Calculated properties

Measurements on Ti2Rh (I4/mmm) find a = 3.078, c = 9.882 Å (MoSi2 type). Measurements on Ti2Rh (phase not stated) find a density of 6.76 g/cm³. At the DFT (r2SCAN) level, Ti2Rh [I4/mmm] shows a unit-cell parameter a of 3.050 Å, a lattice parameter c of 9.808 Å, a theoretical density of 7.232 g/cm^3, a mean nearest-neighbour (NN) spacing of 2.676 Å, a min. Rh–1NN distance of 2.676 Å and a distance from rhodium to the furthest atom in its first coordination sphere of 2.676 Å.
According to PBEsol+SOC, orthorhombic Al1 H8 In1 Na2 [Amm2, #38] (remark: doubtful) has a harmonic mean of the directional hole effective masses of 1.304 mₑ.
According to hybrid DFT (HSE06), cubic Ga1 Gd3 O1 [Pm-3m, #221] (uniaxial strain ∥ [001]: -1.2%) (remark: not the ground state) has a total magnetic moment per atom of 4.51 Bohr magnetons per atom.
At the DFT-PBEsol level, rhombohedral Cu1 La2 [R-3m, #166] shows a density of states within about 0.2 eV of the Fermi energy of 1.279 states/eV per atom, a mean Fermi speed of 3.217 10⁵ m/s, an unscreened plasma energy averaged over polarisation directions of 4.182 eV, an in-plane Drude plasma frequency of 3.867 eV, a bare c-axis plasma frequency ω_p,c of 4.748 eV and a mean ρ_0 × λ over crystal directions of 11.37 10⁻¹⁶ Ω m².
At the DFT-PBEsol level, orthorhombic In3 N7 Sc4 [Immm, #71] (remark: doubtful) shows a harmonic mean of the directional hole effective masses of 0.467 mₑ.
According to DFT (r2SCAN), tetragonal Au1 Cu1 Ga4 [P4/mmm, #123] has a mean atomic volume of 17.3 Å^3/atom.
According to DFT (r2SCAN), monoclinic As1 Au2 O8 P1 [C2, #5] (remark: without LO-TO splitting) has a highest optical phonon frequency at Γ of 1034 cm-1.
According to optPBE-vdW, CmPt2 [Fd-3m] has a total magnetic moment per atom of 2.33 Bohr magnetons per atom.
At the PET-MAD-S 1.6 (machine-learned potential) level, tetragonal Ba1 Ga3 Zn1 [I-4m2, #119] shows an arithmetic mean of the Voigt and Reuss shear moduli of 34.21 GPa, a Young's modulus E in the Hill approximation of 83.37 GPa, a C11 of 92.13 GPa, a C12 of 22.81 GPa, a C13 of 32.99 GPa and a C33 of 82.24 GPa.
According to DFT (LDA), rhombohedral In1 La1 S2 [R3m, #160] has a calculated lowest direct bandgap of 2.016 eV.
According to hybrid DFT (HSE06), tetragonal Al2 Fe1 Ir2 Ni1 Ti2 [P-4m2, #115] has a frequency of the lowest Γ-point optical mode (negative values denote imaginary frequencies) of 129.0 cm-1.
At the DFT-PBEsol level, rhombohedral N1 Rh1 Ti2 [R-3m, #166] shows a K_0 of 229 GPa.
At the MACE-MPA-0 (machine-learned potential) level, monoclinic Ag1 In1 Mg1 Se3 [Cm, #8] shows a mean atomic volume of 28.4 Å^3/atom.
At the PBEsol+D3(BJ) level, wurtzite CdTe [P63mc] shows a frequency of the lowest Γ-point optical mode (negative values denote imaginary frequencies) of 20.66 cm-1.
At the LDA+U level, tetragonal Ag1 Al1 Ni2 O4 [I-42m, #121] ((110) plane strained biaxially by +2.4%) (remark: doubtful: the cell isn't fully relaxed) shows a total magnetic moment per atom of 0.50 Bohr magnetons per atom.
At the DFT-PBEsol level, hexagonal B1 C1 Li1 [P-6m2, #187] shows a formation energy per atom of -0.38 eV/atom.
According to DFT (r2SCAN), tetragonal O1 Sb1 Se1 [I4/mmm, #139] (cell parameters taken from BiSeO) has a frequency of the lowest Γ-point optical mode (negative values denote imaginary frequencies) of -163.8 cm-1.
According to DFT-PBEsol, tetragonal O8 Si2 Ta1 Y1 [I-4m2, #119] has a harmonic mean of the directional hole effective masses of 2.419 mₑ, an arithmetic mean of the Voigt and Reuss shear moduli of 98.41 GPa, a Young's modulus E in the Hill approximation of 256.2 GPa, a C11 of 404.8 GPa and a C12 of 60.21 GPa.
According to DFT-PBEsol, TiSnO4 [I-4m2] has a lattice thermal conductivity perpendicular to the c axis at 300 K of 11.78 W/(m·K) and a c-axis phonon thermal conductivity κ_ph at T = 300 K of 4.655 W/(m·K).
According to RPA@r2SCAN, tetragonal Mo1 Pt2 W1 [P4/mmm, #123] has a relative energy E_rel (reference: Pmm2 structure) of 88.38 meV/atom.
According to HISS, tetragonal Si1 Y1 Zn1 [I41md, #109] has a mean atomic volume of 19.7 Å^3/atom.
According to hybrid DFT (HSE06), Zr3PdZn2 [P4/mmm] has a density of states within about 0.4 eV of the Fermi energy of 0.629 states/eV per atom.
According to hybrid DFT (HSE06), tetragonal Cd1 Li1 P1 S4 [I-4, #82] (cell parameters taken from LiCdPSe4) has a calculated E_gap of 3.61 eV.
According to HSE12, cubic Be1 Hg3 S4 [P-43m, #215] has an effective mass of electrons of 0.15 mₑ.